{"formula": "Si3H8* → SiH3SiH2* + SiH3* on Mo3Si(110) with Si termination and a CO precoverage of 3.0 per nm²", "case": "1.35 nm² cell", "xc": "optB88-vdW//rev-vdW-DF2", "remark": "the same calculation in rev-vdW-DF2 missed its lab check on clean surfaces' barriers; an adsorbate has partly split", "reverse activation barrier from the separately adsorbed products [eV]": 1.26}
{"formula": "the reaction Si3H8* + Cl* → SiH3SiH2SiH2* + HCl* on Ru/Si-terminated CsCl-type RuSi(110) precovered with 7.2 Cl per nm²", "case": "0.97 nm² cell", "xc": "rev-vdW-DF2", "remark": "this method missed its lab check on clean surfaces' barriers; an adsorbed state may be short-lived; the surface itself rearranges; the layer rearranges into a higher form than its reference, and a lower one may exist; the barrier may be too high, as the path starts above the reactants' lowest state; the barrier may be too low, as DFT didn't follow the whole path", "reverse activation barrier from the separately adsorbed products [eV]": 1.54}